| compound | case | theory | remark | segregation energy from a substitutional site in bulk W (negative if bound) [eV] |
|---|---|---|---|---|
| Cu at the bcc W Σ9 (114)[1-10] symmetric tilt GB | solute swapped for a W atom 1.4 Å from the plane of the boundary, one per 0.85 nm² of boundary area | r2SCAN | this method missed its lab check | -0.72 |